| Formula | Symmetry | Case | Method | Remark | Result |
|---|---|---|---|---|---|
| oxidative addition Rh(acac)(CO) (g) + GeH4 (g) → RhH(GeH3)(acac)(CO) (g) | - | acac: acetylacetonate | ωB97X-D3(BJ) | - | charge on the rhodium centre in the product by Hirshfeld partitioning 0.26 e |
| a-Al2O3-coated a-In3GaZn2O8 | - | O vacancy (charge 0; 3.3 Å into the amorphous Al2O3 from the interface; nearest its centre are Al at 1.8 Å, Al at 1.8 Å and Al at 1.9 Å) in a stack | PBEsol on HSE06 geometries | atoms' shifts narrowly missed their lab check; one small model of the interface | initial-state ΔBE(Al 2p) due to the defect (avg. of 2 atoms, 1.8 Å from defect center) 0.18 eV; defect-induced initial-state Al 2p core-level shift for one atom 1.9 Å from the defect center 0.06 eV; defect-induced initial-state Al 2p core-level shift for one atom 2.1 Å from the defect center 0.04 eV; change in O 1s binding energy on introducing the defect (initial-state model, single atom, lower in value of 2 kinds of site 2.5 Å from the defect centre) 0.28 eV; initial-state O 1s core-level shift (CLS) in binding energy due to the defect for a single atom at 2.5 Å from its centre (higher in value of 2 inequivalent sites there) 0.35 eV; initial-state ΔBE(O 1s) due to the defect (avg. of 2 atoms, 2.6 Å from defect center) 0.24 eV |
| unpassivated IrO2(110) surface | - | etch step SF6(g) → 3 F (each on 1 Ir) + SF3 (on 1 O) (SF6 breaking its S-F bond), surface unit cell of 1.20 nm² | RPBE//r2SCAN+rVV10 | not checked against measurements; a structure isn't fully relaxed | reaction barrier with respect to the adsorbed reactant 0.14 eV; relative energy of the transition state, with the separated reactants as zero 0.53 eV; overall barrier (largest rise from any state to a later one) 0.53 eV |
| sapphire (Al2O3) | - | germanium–chlorine defect pair (Ge(Al)–Cl(O)), charge -1, spin 1/2, about C1 symmetry, nucleus: O with 4 Al at 1.87 to 1.99 Å, 2.78 Å from the atom with the most spin, mean of 2 alike | HSE06 | - | isotropic ¹⁷O HFCC -58.5 MHz; axial component of the ¹⁷O hyperfine tensor, (A∥ − A_iso)/2 -6.06 MHz; nuclear quadrupole coupling constant of ¹⁷O 2.46 MHz; η_Q 0.40; atomic spin population (Voronoi partitioning) 0.052 electrons; net s-electron spin within the atom's projector augmented-wave sphere 0.006 electrons |
| OH- and H-passivated Si(100)-2×1 (one of each per dimer, OH lining one side of the row and H the other) | - | N atom (in a molecule with no bond to the surface; bonded to H, N and C) of intact adsorbed benzotriazole, adsorbed at a surface density of 0.85 × 10¹⁴ per cm² | r2SCAN+rVV10 | the surface is metastable, as it has a lower form | r(N-H) 1.01 Å; nitrogen–nitrogen bond length 1.34 Å; r(N-C) 1.36 Å; z − z(top heavy atom of the adsorbate-free surface) 1.9 Å |
| β-Si3N4(0001) with 6.0 OH/nm² and 6.0 NH/nm² | - | those unreacted N-H bonds that were held in place (8 per cell) around the step O-H* + Hf(NMe2)4 → O-Hf(NMe2)3* + HNMe2, 1.5 nm² supercell | finite-field PBEsol | not checked against measurements; each bond is taken as a local mode | summed IR stretch intensity (before the step, E ⊥ surface) 105 km/mol |
| bixbyite In2O3 | Ia-3 | Ge on In's site next to Mg on In's site, charge +1, spin 1/2, on the In site with 6 O at a mean 2.18 Å and the In site with 6 O at a mean 2.19 Å, about C1 symmetry, nucleus: Ge with 6 O at 1.91 to 1.98 Å, part of the defect, 5.12 Å from the atom with the most spin | HSE06 | a lower, rearranged state exists; the isotropic part lacks core polarization | isotropic ⁷³Ge hyperfine constant 0.21 MHz; uniaxial part (A∥ − A_iso)/2 of the Ge-73 hyperfine tensor -0.02 MHz |
| Co(CH3N(CH2)CH2CH2N(CH3)CH3)Cl2 adsorbed on Co/Si-terminated CoSi2(110) | - | - | optB88-vdW//rev-vdW-DF2 | the same calculation in rev-vdW-DF2 missed its lab check; some starts fell apart, so it may be short-lived | reaction energy of formation from solid cobalt and the gases CH4, NH3, HCl and H2 2.22 eV |
| non-crystalline InGaZnO4 | - | O atom (bonded to 2 Ga and 1 Zn; 3.01 Å from the defect) at an O vacancy (charge +2; the missing O was bonded to 1 In, 1 Ga and 2 Zn; nearest metals Zn at 1.9 Å, Ga at 2.0 Å, Zn at 2.4 Å, In at 2.5 Å and Ga at 3.2 Å) | r2SCAN | such values missed their lab check; a learned potential made the glass | ¹⁷O quadrupolar coupling constant C_Q 6.13 MHz; asymmetry parameter η of the electric field gradient tensor 0.46 |
| CN/SiCl-covered δ-Ni2Si(100) (b < a < c, Ni-terminated, 8.6 SiCl/nm²) | - | 1.05 nm² surface supercell | r2SCAN+rVV10//rev-vdW-DF2 | the same calculation in rev-vdW-DF2 missed its lab check on clean surfaces; the layer has a lower arrangement that the search missed | reaction energy to form it from the gases CH4, NH3 and H2 4.01 eV; change in E_ads with respect to the pristine surface (positive = less strongly bound) 1.89 eV |
| cubic ZnS | - | diffusion of zinc-site beryllium via zinc vacancies, path: the lowest for long-range travel, charge -2 | HSE06 | not checked against measurements | migration barrier 1.69 eV; ΔV_m (> 0 if the migration barrier rises under compression) 6.0 Å³; strain derivative of the migration barrier for biaxial strain in the (001) plane (tensile positive), minimum over orientations -61 meV/%; rate of change of the diffusion barrier with equibiaxial tensile strain in the (001) plane, highest value over orientations 15 meV/%; smallest signed change in migration barrier per unit tensile strain over all orientations, uniaxial stress along [110] -48 meV/%; max. dE_m/dε over orientations (uniaxial stress ∥ [110], tensile ε > 0) 22 meV/% |
| amorphous mixed oxide of indium, gallium and zinc in the atomic proportions 1:3:6 | - | O atom (bonded to 1 Ga and 3 Zn; 2.74 Å from the defect) at an O vacancy with one H 2.9 Å away (charge -1; as H on metal; the missing O was bonded to 1 Ga and 2 Zn; the metals nearest to the vacant site are Ga at 1.5 Å, Zn at 1.7 Å, Zn at 1.8 Å, Zn at 2.7 Å and Ga at 3.3 Å) | r2SCAN | such values missed their lab check; a learned potential made the glass; metals trap two of the electrons, and in HSE06 such forms are almost never as stable as charge +1 | ¹⁷O quadrupolar coupling constant C_Q 2.26 MHz; asymmetry parameter η of the electric field gradient tensor 0.77 |